Simulation summary

formula  symmetry  system  theory  remark  result
hydrogenated amorphous silicon carbonitride (SiCN:H) with 39% H (modelled as Si36N22C28H54)  -  reaction Si-C + NH3 → Si-NH2 + H-C of one molecule with one Si-C bond, at one 1.92 Å bond picked for a low transition state, with the attacked Si bonded to 2 N and 2 C, and the leaving C to 1 H and 3 Si at angles of 93°, 102° and 146° to the bond  PBE0-D3(BJ) on r2SCAN+rVV10 geometries  barely checked against measurements; the glass is a bond-switching model; probably about 0.2 eV too low, to judge by coupled cluster on molecules  transition-state energy (relative to the free gas and the empty glass) 0.72 eV; activation barrier (from the molecule's lowest state beside the bond) 1.16 eV
amorphous Ga-Zn oxide (Ga:Zn = 5:1)  -  Ga atom (with a share of the trapped electrons; neighbours O at 1.85, 1.88 and 1.91 Å; nearest metal Ga at 2.48 Å; 3.45 Å from the defect) at interstitial H (charge -1; as a hydroxyl; nearest metals Ga at 2.6 Å, Zn at 2.7 Å, Ga at 3.1 Å, Ga at 3.2 Å and Ga at 3.3 Å)  r2SCAN meta-GGA  not checked against measurements; a learned potential made the glass; metals trap two of the electrons, and in HSE06 such forms are almost never as stable as charge +1; includes a lasting rearrangement of the glass; without the cell's charged background, about 0.2 eV higher per unit of positive charge; with the core hole its sign may differ  initial-state Ga 1s binding-energy shift (relative to its element's mean in the defect-free film) -0.13 eV; initial-state Ga 1s binding-energy shift (relative to the same atom without the defect) 0.48 eV
a-InGaZnO4 at a low density of 5.53 g/cm³  -  O atom (bonded to 1 Ga and 2 Zn; 3.81 Å from the defect) at an O vacancy (charge +2; the missing O was bonded to 1 In, 2 Ga and 1 Zn; nearest metals Ga at 2.1 Å, Ga at 2.2 Å, In at 2.5 Å, Zn at 2.8 Å and Ga at 3.7 Å)  HSE06 on r2SCAN geometries  such values missed their lab check; a learned potential made the glass; the sign means little, as η is near 1  quadrupole coupling C_Q of ¹⁷O 4.32 MHz
free-electron attachment to vapor-phase CF2BrCF2Br releasing one fluorine atom and leaving CF2BrCFBr⁻ as a loosely bound adduct of its fragments  -  parent molecule: 1,2-dibromotetrafluoroethane  CCSD(T)//ωB97X-D3(BJ)  not checked against measurements  thermochemical threshold energy at 0 K 1.95 eV
monoclinic WCl5  C2/m, no. 12  -  optB88-vdW//rev-vdW-DF2  not checked against measurements; open d shells are described poorly without a U  harmonic free energy of formation at 200 °C (from solid W and Cl2 gas at 1 bar) -0.771 eV/atom; harmonic free energy of formation at 300 °C (from solid W and Cl2 gas at 1 bar) -0.709 eV/atom; harmonic free energy of formation at 400 °C (from solid W and Cl2 gas at 1 bar) -0.648 eV/atom
N_O in amorphous In-Ga-Zn-O (In:Ga:Zn = 4:1:1)  -  at an O site originally bonded to Ga at 1.85 Å, Ga at 1.87 Å, In at 2.13 Å  HSE06 hybrid DFT  a learned potential made the glass; not checked against measurements, and a related check on crystals missed; a single hole may be bound too weakly; one site in one model  transition level below conduction band (+1/0) 1.06 eV; transition level below conduction band (0/-1) 0.27 eV; transition level above valence band (+1/0) 1.05 eV; transition level above valence band (0/-1) 1.84 eV
amorphous In-Ga-Zn oxide (In:Ga:Zn = 4:2:3)  -  Ga atom (bonded to 4 O; 3.91 Å from the defect) at an O vacancy holding one H (charge -1; as H on metal; the missing O was bonded to 3 In; nearest metals In at 1.7 Å, In at 2.1 Å, In at 2.3 Å, Ga at 3.0 Å and Zn at 3.1 Å)  HSE06 on r2SCAN geometries  such values missed their lab check; a learned potential made the glass; it may ionize in a larger cell; metals trap two of the electrons, and in HSE06 such forms are almost never as stable as charge +1  quadrupole coupling C_Q of ⁷¹Ga 21.4 MHz
cubic Ni  Fm-3m, no. 225  Cd solute atom at the (111) surface, unreconstructed, with the A step (close-packed, with a square microfacet), on the vicinal (557) surface with terraces 12.0 Å wide, one Cd per 7.3 Å of step, with Cd in place of a top-layer Ni atom in the terrace's middle  DFT (PBEsol)  -  height above the unrelaxed terrace 0.68 Å; shortest Cd-Ni distance 2.59 Å